{"compound": "clean Mo(110) surface", "system": "N atom (bonded to 2 H and C, and to Mo of the surface; donating an H bond to O) of intact adsorbed (3-aminopropyl)triethoxysilane, surface concentration Γ = 0.65 nm⁻²", "method": "r2SCAN+rVV10", "N–H bond length [angstrom]": 1.02, "N–C bond length [angstrom]": 1.48, "distance from adsorbate N to the bonded surface Mo atom [angstrom]": 2.30, "H···O distance of the donated hydrogen bond [angstrom]": 2.21, "Δz above the uppermost heavy atom of the adsorbate-free surface [angstrom]": 2.4}
{"compound": "perovskite SrTiO3:Pb (6 Pb_Sr per 8 f.u.)", "system": "stress-free crystal modeled by one SQS with P4mm symmetry, pseudocubic lattice constants a ≤ b ≤ c", "method": "r2SCAN+rVV10", "remark": "this method missed its lab check; the cell is polar, so this may be a frozen ferroelectric's response; omits the quantum motion that keeps real SrTiO3 non-polar", "ω_soft (E ∥ a) [1/cm]": 69, "frequency of the soft mode polarized along b [1/cm]": 69, "c-axis soft-mode frequency [1/cm]": 144, "fraction of the a-axis ionic permittivity due to the soft mode": 0.39, "fraction of the b-axis ionic permittivity due to the soft mode": 0.39, "soft-mode fraction of the ionic dielectric constant along c": 0.55}
{"compound": "N6Ta5", "space_group": "P63/mcm", "system": "calcium in an interstitial position", "method": "PBEsol on r2SCAN geometries", "remark": "not checked against measurements", "dissolution energy of Ca, referenced to bulk Ca [eV]": -0.12}
{"compound": "Ru(EtCp)2 adsorbed on hydroxylated β-Ga2O3(010), with 5.8 terminal OH and 5.8 bridging OH per nm²", "system": "molecular adsorption, coverage 0.73 nm⁻²", "method": "r2SCAN+rVV10", "surface distortion energy [eV]": 0.09, "ΔE_def of the adsorbate [eV]": 0.02, "adsorbate-surface interaction energy E_int at the adsorbed geometry [eV]": -1.18, "nonlocal dispersion component of E_ads [eV]": -0.68}
{"compound": "hydroxylated α-Al2O3(0001) surface with 15.3 bridging OH groups per nm²", "system": "band of the Mo-F stretch of F bonded to Mo (the lower in wavenumber of 2 such; one mode per cell) at the reacting site after the step O-H* + MoF6 → O-MoF5* + HF, 1.4 nm² supercell", "method": "r2SCAN+rVV10", "remark": "the product may have lower forms; less sure, as it couples to atoms that were held", "contribution of the assigned motion to the band [%]": 71}
{"compound": "a 6-atom Mn cluster on bare RuAl(110)", "system": "lowest form found, unreacted with the surface", "method": "r2SCAN+rVV10", "remark": "this method missed its lab check; the program warned about an electronic state; the slab's magnetism may be an artefact", "energy released per atom when isolated adatoms aggregate into the cluster (positive if exothermic) [eV]": 0.16, "adatom detachment energy (one atom, final state an isolated adatom) [eV]": 0.29, "per-atom atomization energy of the supported cluster, to free atoms and the bare surface [eV]": 3.65, "energy to split into supported clusters of 3 and 3 atoms [eV]": 0.12}
{"compound": "substitutional Pt at a site 4.4 Å below the Ru(10-11) surface", "method": "r2SCAN+rVV10 on rescaled rev-vdW-DF2 geometries", "remark": "the same calculation in rev-vdW-DF2 missed its lab check on pure metals", "Pt-for-Ru substitution energy vs. solid platinum and ruthenium [eV]": -0.03}
{"compound": "tetragonal (P42/nmc) HfO2 with Ba on 6.25% of the cation sites and compensating vacancies on 3.12% of the O sites", "system": "clamped to the polar phase's (111) plane at +2% biaxial strain, in its own lowest orientation, one quasi-random Hf30Ba2O62 cell", "method": "GGA-PBEsol", "remark": "the same calculation in r2SCAN+rVV10 missed its lab check; the tetragonal cell is distorted, and is tetragonal only on average", "one third of the trace of the static dielectric tensor at fixed strain": 28.9, "zero-frequency out-of-plane permittivity, strain-clamped, with the fourfold axis roughly 55° from the film normal": 25.0, "minimum principal value of the static relative permittivity tensor at fixed strain": 22.6, "intermediate principal value of the clamped static dielectric tensor": 29.6, "maximum principal value of the clamped static dielectric tensor (constant strain)": 34.6}
{"compound": "gas-phase dissociative ionization e⁻ + CoCp(CO)(OH2) → Co(CO)(OH2)⁺ + Cp + 2 e⁻", "method": "B2GP-PLYP-D3(BJ)//ωB97X-D3(BJ)", "remark": "not checked against measurements; a ground state's spin is unsure; spin-contaminated", "thermochemical threshold E_th(0 K) [eV]": 8.50}
{"compound": "amorphous phase of CaMgSi2O6", "system": "one He atom", "method": "r2SCAN+rVV10", "remark": "not checked against measurements; a learned potential made the glass; in some cells what the saddle joins is unconfirmed, or the barrier is only a lower bound for its path", "median activation energy of permeability for 5 model cells (peak of the lowest-barrier path across the glass, gas-phase reference) [eV]": 0.87, "ZPVE-corrected permeation energy barrier (top of the easiest percolation path through the glass, free gas taken as zero, median over 5 cells) [eV]": 0.93, "median diffusion barrier over 5 cells (highest point on the lowest-barrier path through the glass, relative to the lowest-energy site) [eV]": 0.81, "E_top − E_site for diffusion, ZPE included (highest point of the easiest path through the glass above the lowest-energy site, 5-cell median) [eV]": 0.85}
{"compound": "GaN(10-10) slab with 1.0 HBr per nm² adsorbed on its originally bare surface", "system": "surface unit cell of 0.99 nm²", "method": "HSE06//r2SCAN+rVV10", "shift of the vacuum level from the unmodified surface, relative to the potential deep in the slab [eV]": 0.49}
{"compound": "Nb on Hf's site in a stack of monoclinic HfO2(010) between TiN(001) electrodes with 7.5 more O per nm²", "system": "3.0 Å from the electrode's outer plane at interface 1, at a site bonded to 7 O, 9.4×10¹³ per cm²", "method": "HSE", "remark": "one site in one model; only its sign was checked against measurements", "electron Schottky barrier shift (positive if the effective work function rises) [eV]": -0.12}
{"compound": "Ti on Ga's site with added H near the interface of amorphous Al2O3 on β-Ga2O3(-201)", "system": "depth 2.3 Å in β-Ga2O3 (from interface 1)", "method": "r²SCAN", "remark": "one site in one model; one charge is only metastable; its depth differs with its charge; not checked against measurements", "(+1/0) trap energy level above the β-Ga2O3 valence band (E_T − E_V) [eV]": 3.48, "(+1/-1) trap energy level above the β-Ga2O3 valence band (E_T − E_V) [eV]": 3.49, "(0/-1) trap energy level above the β-Ga2O3 valence band (E_T − E_V) [eV]": 3.50}
{"compound": "Si2Ti", "space_group": "Fddd", "system": "freestanding 0.87 nm thick membrane with (111) surface orientation, made, a < b < c setting, 14 atomic layers, Si-terminated on both faces with the cut 0.28 Å above the next Si layer, ordered H adlayer of 4.4 atoms/nm² on the top face", "method": "PBEsol on rescaled r2SCAN geometries", "remark": "this method missed its lab check on elements' work functions", "(Φ_top + Φ_bottom)/2 [eV]": 4.79}
{"compound": "O-vacancy defect in an a-In-Ti-O film composition of In:Ti = 5:1 (atomic)", "system": "4-site average, 3 In + 1 Ti around O", "method": "HSE", "remark": "a learned potential made the glass; probably too shallow; leaves out levels buried in the valence band; some of its traps are shallow in r2SCAN, and may ionise in a larger cell", "occupied Kohn–Sham defect level relative to the CBM, q = 0 [eV]": -1.04}
{"compound": "rock-salt BaO with 2 Ca for Ba in 16 formula units", "system": "one quasi-random cell, stress-free, space group Fmmm", "method": "HSE06 on r2SCAN+rVV10 geometries", "remark": "not checked against measurements; its symmetry isn't settled", "computed band gap [eV]": 3.34}